U₂SbAsSe₂(010) surface [#11], 4.0 Å film by MACE-MPA-0 (machine-learned potential) → E_surf 0.58 J/m2